At the r2SCAN level, tetragonal Y-Mn-Pt-Ga compound Y₂MnPt₄Ga₃ (P4̄m2) shows a largest spin magnetic moment in an atom-centered sphere of 3.91 μB.
According to r²SCAN+rVV10, Tl2OsBr2Cl4 (C2/m) has a largest spin magnetic moment in an atom-centered sphere of 1.13 μB.
At the r2SCAN level, Sc2InAl (P4/mmm) shows a largest spin magnetic moment in an atom-centered sphere of 0.30 μB.
According to r²SCAN+U, monoclinic Tl₂WCl₂F₄ (C2/m) has a largest spin magnetic moment in an atom-centered sphere of 0.89 μB.
At the r2SCAN level, orthorhombic Sc-Co-Ga compound Sc₂Co₄Ga₃ (Cmce) shows a largest spin magnetic moment in an atom-centered sphere of 1.41 μB and a relative energy of the lowest-lying non-altermagnetic spin structure (lowest altermagnet taken as zero) of -109 meV per magnetic atom.
At the r2SCAN level, Ti2VCo (P4/mmm) shows a largest spin magnetic moment in an atom-centered sphere of 1.85 μB.
According to r2SCAN, monoclinic gadolinium niobium oxide Gd₃NbO₇ (Pc) has a largest spin magnetic moment in an atom-centered sphere of 6.86 μB, a mean spin splitting ⟨ΔEs⟩ of the filled bands (topmost 1 eV) of 0.022 eV, a mean spin-splitting energy over the first 1 eV of the unoccupied bands of 0.008 eV and a relative energy of the lowest-lying non-altermagnetic spin structure (lowest altermagnet taken as zero) of 0.0 meV per magnetic atom.
At the r2SCAN level, orthorhombic tungsten chromium boride WCr₃B₄ (Imm2) shows a largest spin magnetic moment in an atom-centered sphere of 1.21 μB.
At the r²SCAN+rVV10 level, triclinic silver mercury chloride AgHg₃Cl₈ (P1̄) shows a largest spin magnetic moment in an atom-centered sphere of 0.37 μB.
According to r2SCAN, cubic Hf-Fe-Pd-Al compound HfFePdAl (F4̄3m) has a largest spin magnetic moment in an atom-centered sphere of 1.90 μB.
At the r2SCAN level, tetragonal niobium cobalt germanide Nb₉Co₄Ge (I4/mcm) shows a largest spin magnetic moment in an atom-centered sphere of 1.31 μB, a mean spin splitting ⟨ΔEs⟩ of the filled bands (topmost 1 eV) of 0.023 eV, a mean spin-splitting energy over the first 1 eV of the unoccupied bands of 0.026 eV, a highest degree of spin polarisation of an electric current of 10 % and a relative energy of the lowest-lying non-altermagnetic spin structure (lowest altermagnet taken as zero) of 1.5 meV per magnetic atom.
At the r2SCAN level, orthorhombic niobium iron germanide Nb₃Fe₄Ge₄ (Immm) shows a largest spin magnetic moment in an atom-centered sphere of 2.48 μB and a relative energy of the lowest-lying non-altermagnetic spin structure (lowest altermagnet taken as zero) of -4.1 meV per magnetic atom.
At the r2SCAN level, orthorhombic ruthenium iridium oxide RuIrO₄ (Cmmm) shows a largest spin magnetic moment in an atom-centered sphere of 0.50 μB.
According to r²SCAN+U, orthorhombic NiB₄O₇ (Cmcm) has a largest spin magnetic moment in an atom-centered sphere of 1.71 μB.
According to r²SCAN+U+rVV10, hexagonal molybdenum bromide MoBr₃ (P6₃/mcm) has a largest spin magnetic moment in an atom-centered sphere of 2.25 μB, a mean spin splitting ⟨ΔEs⟩ of the filled bands (topmost 1 eV) of 0.022 eV, a mean spin-splitting energy over the first 1 eV of the unoccupied bands of 0.050 eV and a relative energy of the lowest-lying non-altermagnetic spin structure (lowest altermagnet taken as zero) of 0.5 meV per magnetic atom.
According to r2SCAN, orthorhombic gadolinium rhenium silicide GdRe₄Si₂ (Pnnm) has a largest spin magnetic moment in an atom-centered sphere of 7.05 μB and a relative energy of the lowest-lying non-altermagnetic spin structure (lowest altermagnet taken as zero) of -1.0 meV per magnetic atom.
At the r²SCAN+rVV10 level, CoAt2 (I-42d) shows a largest spin magnetic moment in an atom-centered sphere of 2.38 μB, a mean spin splitting ⟨ΔEs⟩ of the filled bands (topmost 1 eV) of 0.028 eV, a mean spin-splitting energy over the first 1 eV of the unoccupied bands of 0.012 eV and a relative energy of the lowest-lying non-altermagnetic spin structure (lowest altermagnet taken as zero) of 12 meV per magnetic atom.
At the r2SCAN level, orthorhombic Ti-In compound Ti₅In (Cmmm) shows a largest spin magnetic moment in an atom-centered sphere of 1.15 μB.
According to r²SCAN+rVV10, UTe2I2 (C2/m) has a largest spin magnetic moment in an atom-centered sphere of 2.19 μB.
At the r2SCAN level, α-Li₂MnSnS₄ shows a largest spin magnetic moment in an atom-centered sphere of 4.20 μB, a mean spin splitting ⟨ΔEs⟩ of the filled bands (topmost 1 eV) of 0.005 eV, a mean spin-splitting energy over the first 1 eV of the unoccupied bands of 0.004 eV and a relative energy of the lowest-lying non-altermagnetic spin structure (lowest altermagnet taken as zero) of -1.3 meV per magnetic atom.
At the r2SCAN level, MnPd14In (P4/mmm) shows a largest spin magnetic moment in an atom-centered sphere of 4.24 μB.
At the r²SCAN+rVV10 level, monoclinic indium uranium selenide In₂U₃Se₆ (C2/m) shows a largest spin magnetic moment in an atom-centered sphere of 2.43 μB.
According to r2SCAN, monoclinic zirconium iron silicide Zr₃Fe₂Si₄ (C2/m) has a largest spin magnetic moment in an atom-centered sphere of 1.58 μB.
At the r2SCAN level, LiAlCr4S8 (F-43m) shows a largest spin magnetic moment in an atom-centered sphere of 2.74 μB and a relative energy of the lowest-lying non-altermagnetic spin structure (lowest altermagnet taken as zero) of -34 meV per magnetic atom.